Computed values

Q: What does PBEsol give for CoCrF6 (R-3, No. 148) (remark: not the ground state)?
A: The magnetic moment per atom is 0.72 μ_B/atom.

Q: What does TASK give for Cd3MgSeTe3 (Pm, No. 6)?
A: The effective mass of electrons is 0.18 mₑ.

Q: What does r²SCAN+D3(BJ)-ATM give for MoSiGe (P3212) (+1.5% biaxial strain in the (0001) plane)?
A: The strain energy per atom is 7.244 meV atom⁻¹ and the mean in-plane stress (negative in compression) is 5.351 GPa.

Q: What does PBEsol give for BiInO7Y2 (Ama2, No. 40)?
A: The effective mass of electrons is 0.38 mₑ.

Task: estimate the LDA result for IrRbS2 (R-3m, No. 166).
Answer: computed bandgap 1.01 eV

Task: estimate the MS2 result for NaInS2 (R3m).
Answer: harmonic mean of the directional hole effective masses 0.780 mₑ

Q: What does PBEsol give for Ge2PbSn3 (I-4m2, No. 119)?
A: The bulk modulus B0 is 45 GPa.

Q: What does PBEsol give for GeInLu2 (Amm2, No. 38)?
A: The E_f is -0.61 eV/atom.

Q: What does r²SCAN+SOC give for AuIr3 (Cmmm, No. 65) (on the lattice of Pt3Au)?
A: The N(E) within ~0.2 eV of EF is 1.449 states/eV per atom.

Task: estimate the HSE12 result for O6Os2Sr (P-31m, No. 162).
Answer: computed lowest direct band-gap energy E_dir 0.479 eV

Q: What does r²SCAN give for Ag4CaHg2Sr5 (C2/m, No. 12)?
A: The E_f is -0.34 eV/atom.

Q: What does optB88-vdW give for CrB-type niobium monoboride (+1.6% biaxial strain in the (001) plane) (remark: without LO-TO splitting)?
A: The ω_max(Γ) is 599 cm-1.

Q: What does r²SCAN+D4 give for GaHKP (P3m1, No. 156)?
A: The minimum optical phonon frequency ω_min at the Γ point (imaginary modes negative) is 114.6 cm-1, the ⟨ε∞⟩ is 5.870, the directionally averaged long-wavelength refractive index is 2.423 and the ne − no is -0.525.

Q: What does WC give for ordered Rb1.5K0.5Se (P-4m2, No. 115)?
A: The computed bandgap is 1.99 eV.

Q: What does PBEsol give for Mo3Nb4Ru (P4/mmm, No. 123) (remark: without LO-TO splitting)?
A: The ω_max(Γ) is 262 cm-1.

Q: What does r²SCAN give for silicon arsenide (I4mm, No. 107)?
A: The volumetric mass density is 4.622 g/cm^3, the average nearest-neighbour interatomic distance is 2.412 Å, the lattice constant a is 3.579 Å, the cell length c is 5.778 Å and the average of the 5 shortest interatomic distances from the Si site is 2.543 Å.
When SiAs (C2/m) is measured, the density is 3.76 g/cm³.

Task: estimate the LDA result for CdAl4P4S (R3m).
Answer: average volume per atom 20.7 A^3/atom

Task: estimate the HSE06 result for C2N2NbZr3 (P-6m2, No. 187) (remark: doubtful: it includes the strain energy of another functional's geometry).
Answer: E_f -1.27 eV/atom

Q: What does PBEsol+SOC give for Fe4Al3Ge (P4/mmm)?
A: The magnetic moment per atom is 0.20 μ_B/atom.

Q: What does r²SCAN+rVV10 give for Ba2O6PbZr (I4/m, No. 87) (remark: without LO-TO splitting)?
A: The ω_max(Γ) is 746 cm-1.

Task: estimate the HSE06 result for AlBAsSb (Pmm2) (+1.5% uniaxial strain along [001]).
Answer: computed bandgap 0.00 eV

Q: What does MACE-MPA-0 (machine-learned potential) give for BCu2GaS4 (I-42m, No. 121) (remark: without LO-TO splitting)?
A: The ω_max(Γ) is 539 cm-1.

Task: estimate the r²SCAN+SOC result for Ca4S6ScY (C2/m, No. 12).
Answer: average volume per atom 21.5 A^3/atom

Task: estimate the PET-OMAD-S (machine-learned potential) result for ScRhH6 (R-3m) (remark: without LO-TO splitting).
Answer: ω_max(Γ) 2073 cm-1